| Compound | Case | Method | Remark | Quadrupole coupling C_Q of ⁷¹Ga [MHz] |
|---|---|---|---|---|
| amorphous In-Ga-O with In:Ga = 1:5 | Ga atom (bonded to 4 O; 3.44 Å from the defect) (the higher in coupling of 2 such) at an O vacancy with one H 2.2 Å away (charge -1; as H on metal; the missing O was bonded to 3 Ga; the metals nearest to the vacant site are Ga at 1.5 Å, Ga at 1.6 Å, Ga at 2.2 Å, In at 3.2 Å and Ga at 3.4 Å) | LAK on r²SCAN geometries | such values missed their lab check; a learned potential made the glass; metals trap two of the electrons, and in HSE06 such forms are almost never as stable as charge +1 | 11.1 |